Simulation summary

We ran r²SCAN on Ag_i in trigonal niobium subnitride (P-31m) and found that its Bader charge of Ag is -1.16 e, its magnetic moment of Ag is 0.0 μB, its relaxation volume is 22.1 Å³ and its shortest Ag-Nb distance is 2.42 Å.